When AlSb (F-43m) (in tension along [111], other stresses relaxed) is calculated with r²SCAN, the dilatation at 1% applied strain in tension is 0.6 %, the dilatation at 2.5% applied strain in tension is 1.5 %, the dilatation at 5% applied strain in tension is 3.1 %, the dilatation at 7.5% applied strain in tension is 4.9 %, the dilatation at 10% applied strain in tension is 6.7 % and the dilatation at 12.5% applied strain in tension is 8.7 %. We ran r²SCAN on AlN (F-43m) (fully relaxed (111)[11-2] shear deformation) and found that its volume strain εV under 42% applied shear strain is -8.1 %. When ScN (Fm-3m) (in tension along [110], other stresses relaxed) is calculated with r²SCAN (remark: past the first instability in r2SCAN), the dilatation at 37.5% applied strain in tension is 31.3 %. We ran GGA-PBEsol on Fe (Im-3m) (in shear on (123) along [11-1], other stresses relaxed) and found that its volume strain εV under 1.4% applied shear strain is 0.0 %, its volume strain εV under 3.5% applied shear strain is 0.0 %, its volume strain εV under 7% applied shear strain is 0.3 %, its volume strain εV under 10.5% applied shear strain is 0.7 %, its volume strain εV under 14% applied shear strain is 1.3 % and its volume strain εV under 17.5% applied shear strain is 1.8 %.